DFT results

* CuAu-ordered Ga0.5Al0.5N, nitrogen vacancy, growth conditions giving the lowest defect formation energy: r2SCAN with HSE06 band edges formation energy at the VBM for charge state +3 -0.72 eV, formation energy at the VBM for charge state +2 -0.29 eV, formation energy at the VBM for charge state +1 0.34 eV, formation energy at the VBM for charge state 0 3.84 eV, formation energy at the VBM for charge state -1 7.92 eV, formation energy at the VBM for charge state -2 12.49 eV
* SrCa8As6 (space group R-3), La on Sr's site, in the growth that favours it most: r2SCAN+rVV10 with HSE06 band edges (remark: further charges may be stable) formation energy at the VBM for charge state +1 -0.77 eV, formation energy at the VBM for charge state -1 3.09 eV, formation energy at the VBM for charge state -2 5.23 eV
* MgZn2(AsO4)2 (space group P2_1/c), aluminum replacing magnesium, growth conditions giving the lowest defect formation energy: r2SCAN with HSE06 band edges (remark: further charges may be stable) formation energy at the VBM for charge state +1 -2.25 eV, formation energy at the VBM for charge state -1 6.68 eV
* Tl4SiS4 (space group Cc), silicon vacancy, growth conditions giving the lowest defect formation energy: r2SCAN+rVV10 with HSE06 band edges (remark: further charges may be stable) formation energy at the VBM for charge state +2 -0.67 eV, formation energy at the VBM for charge state +1 0.21 eV, formation energy at the VBM for charge state 0 0.78 eV, formation energy at the VBM for charge state -2 2.96 eV, formation energy at the VBM for charge state -4 6.06 eV
* Mg2ZnS3 (space group Cc), Zn on S's site, site 4a at 0.38 0.08 0.13, in the growth that favours it most: r2SCAN with HSE06 band edges (remark: further charges may be stable) formation energy at the VBM for charge state +3 -1.68 eV, formation energy at the VBM for charge state +2 -1.16 eV, formation energy at the VBM for charge state +1 0.98 eV, formation energy at the VBM for charge state 0 3.49 eV, formation energy at the VBM for charge state -1 7.02 eV, formation energy at the VBM for charge state -2 11.38 eV
* silicon diselenide (space group P2_1/c), bromine replacing selenium, Wyck. 4e, frac. coords 0.28 0.03 0.62, defect's lowest-energy growth limit: r2SCAN+rVV10 with HSE06 band edges formation energy at the VBM for charge state +1 -0.36 eV, formation energy at the VBM for charge state 0 1.83 eV, formation energy at the VBM for charge state -1 3.36 eV
* SrAl2Se4 (strontium aluminum selenide) (space group Cccm), terbium replacing strontium, growth conditions giving the lowest defect formation energy: r2SCAN+rVV10 with HSE06 band edges formation energy at the VBM for charge state +1 -1.64 eV, formation energy at the VBM for charge state 0 1.54 eV, formation energy at the VBM for charge state -1 5.37 eV, formation energy at the VBM for charge state -2 9.45 eV, formation energy at the VBM for charge state -3 13.85 eV
* Ge(SO3)2 (space group P21/c), C on O's site, site 4e at 0.28 0.17 0.97, in the growth that favours it most: r2SCAN with HSE06 band edges formation energy at the VBM for charge state +1 2.73 eV, formation energy at the VBM for charge state 0 5.26 eV, formation energy at the VBM for charge state -1 9.24 eV, formation energy at the VBM for charge state -2 13.65 eV